DFT results

MgTi2Ir [Fm-3m]; DFT-r2SCAN; formation energy -0.40 eV per atom
ScSb2S4Br [C2/m]; optB88-vdW (remark: doubtful: it includes the strain energy of another functional's geometry); formation energy -1.05 eV per atom